{"formula": "orthorhombic MgZr2O5", "sg": "Cmcm", "xc": "TPSS", "remark": "doubtful", "harmonic mean of the directional hole effective masses [m_e]": 1.196}
{"formula": "rhombohedral LiCoOSe", "sg": "R3m", "xc": "r2SCAN", "harmonic mean of the directional hole effective masses [m_e]": 3.468}
{"formula": "orthorhombic Pb2SbPO6", "sg": "Pmm2", "xc": "PBE", "harmonic mean of the directional hole effective masses [m_e]": 0.678}
{"formula": "defect chalcopyrite ZnGa2S4", "sg": "I-4", "case": "uniaxial [100] strain of +0.5%", "xc": "r2SCAN", "harmonic mean of the directional hole effective masses [m_e]": 0.492, "E_strain [meV per atom]": 0.059, "uniaxial stress σ (positive in tension) [GPa]": 0.251}
{"formula": "trigonal ScAl3O6", "sg": "P-3m1", "case": "at 4 GPa", "xc": "TPSS", "harmonic mean of the directional hole effective masses [m_e]": 0.809}
{"formula": "21R-SiC", "sg": "R3m", "case": "+0.8% biaxial strain in the (10-10) plane", "xc": "WC", "harmonic mean of the directional hole effective masses [m_e]": 0.675, "measured": "unstrained SiC (4H, P63mc): hole mass 1 m_e (density-of-states)"}
{"formula": "monoclinic W4SSe7", "sg": "Pm", "case": "ε_biax = +1% in the (001) plane", "xc": "GFN1-xTB (tight binding)", "harmonic mean of the directional hole effective masses [m_e]": 0.724, "E_strain [meV per atom]": 2.352, "direction-averaged in-plane stress σip (positive for tension) [GPa]": 1.991}
{"formula": "trigonal Al3AsSb2", "sg": "P3m1", "xc": "PBE", "harmonic mean of the directional hole effective masses [m_e]": 0.167, "Voigt–Reuss–Hill shear modulus [GPa]": 31.23, "E_VRH [GPa]": 78.44, "elastic stiffness constant C11 [GPa]": 99.37, "elastic stiffness constant C12 [GPa]": 32.00}
{"formula": "cubic K3Sb", "case": "at 2 GPa", "xc": "PBE", "remark": "doubtful", "harmonic mean of the directional hole effective masses [m_e]": 0.524}
{"formula": "hexagonal NaNbSe2", "sg": "P6_3/mmc", "case": "ε_biax = +2.4% in the (0001) plane", "xc": "LDA", "harmonic mean of the directional hole effective masses [m_e]": 0.702}
{"formula": "trigonal HfSnSe4", "sg": "P-3m1", "xc": "optB88-vdW", "harmonic mean of the directional hole effective masses [m_e]": 0.500}
{"formula": "tetragonal Mg5Zn2O7", "sg": "I4/mmm", "case": "uniaxial [001] strain of +2.4%", "xc": "PBE", "harmonic mean of the directional hole effective masses [m_e]": 0.844, "E_strain [meV per atom]": 3.002, "uniaxial stress σ (positive in tension) [GPa]": 4.076}